First-principles data

a-InGaZnO4 (low density, 5.24 g/cc), In atom (neighbours O at 2.11, 2.14, 2.16, 2.17, 2.25 and 2.30 Å; nearest metal Zn at 3.06 Å; 2.96 Å from the defect) at interstitial H (charge 0; as H on metal; nearest metals Zn at 1.8 Å, In at 2.7 Å, In at 3.0 Å, Zn at 3.4 Å and Zn at 3.5 Å) by HSE06 on r2SCAN geometries (remark: a learned potential made the glass; this form is never the stable one in HSE06) -> l = 0 component of the spin population in the atom's PAW augmentation sphere -0.001 electrons, np↑ − np↓ within the atomic PAW sphere -0.002 electrons, atomic d spin population ρd within the PAW radius 0.000 electrons
amorphous 1:3:6 indium-gallium-zinc oxide, In atom (neighbours O at 2.08, 2.15, 2.18, 2.24, 2.27 and 2.28 Å; nearest metal Ga at 3.01 Å; 4.54 Å from the defect) at an O vacancy (charge +1; the missing O was bonded to 1 Ga and 3 Zn; nearest metals Zn at 2.1 Å, Zn at 2.2 Å, Zn at 2.5 Å, Ga at 2.5 Å and Ga at 3.1 Å) by HSE06 on r2SCAN geometries (remark: a learned potential made the glass; this form is never the stable one in HSE06) -> l = 0 component of the spin population in the atom's PAW augmentation sphere -0.001 electrons, np↑ − np↓ within the atomic PAW sphere -0.001 electrons, atomic d spin population ρd within the PAW radius 0.000 electrons
a-InGaO (In:Ga = 1:1), O atom (neighbours Ga at 1.83 Å (which has 3 O), In at 2.35 Å (7 O), In at 2.38 Å (7 O), In at 2.45 Å (6 O); 2.94 Å from the defect) at an O vacancy (charge +1; the missing O was bonded to 1 In and 2 Ga; nearest metals Ga at 1.7 Å, Ga at 1.8 Å, In at 2.5 Å, In at 3.5 Å and In at 3.8 Å) by HSE06 on r2SCAN geometries (remark: a learned potential made the glass; this form is never the stable one in HSE06) -> l = 0 component of the spin population in the atom's PAW augmentation sphere 0.005 electrons, np↑ − np↓ within the atomic PAW sphere 0.112 electrons
amorphous Ga-Zn oxide (Ga:Zn = 1:2), Zn atom (neighbours O at 1.94, 1.95 and 2.01 Å; nearest metal Zn at 2.90 Å; 3.78 Å from the defect) at an O vacancy holding one H (charge 0; as H on metal; the missing O was bonded to 1 Ga and 3 Zn; nearest metals Zn at 1.7 Å, Zn at 1.9 Å, Zn at 2.3 Å, Ga at 2.7 Å and Zn at 3.3 Å) by HSE06 on r2SCAN geometries (remark: a learned potential made the glass; this form is never the stable one in HSE06) -> l = 0 component of the spin population in the atom's PAW augmentation sphere 0.028 electrons, np↑ − np↓ within the atomic PAW sphere 0.027 electrons, atomic d spin population ρd within the PAW radius 0.006 electrons